DFT results

[r2SCAN] RbMoPO5Cl (#129), (100) face, 9.7 Å thin film: electron affinity = 4.33 eV
[HSE06] Ba2TiS3Se (#71), (010) face, 7.3 Å thin film: electron affinity = 3.94 eV
[PBEsol] MgBe2S3 (#9), (010) face, 16.4 Å thin film: electron affinity = 3.06 eV
[r2SCAN] ZrBrCl, neutral Br antisite on the Cl site (BrCl) in a sheet, 36-atom simulation cell (remark: doubtful): electron affinity = 3.05 eV